Mg₆TiO₈ in Cmcm, #63
functional: HSE06
calculated Eg^dir: 5.42 eV
crystallographic density Dx: 3.60 g/cm³
energy above the lowest-energy combination of other phases: 30 meV atom⁻¹

CaMg₂SbI₃ in P-3m1, #164
functional: HSE06
calculated Eg^dir: 2.54 eV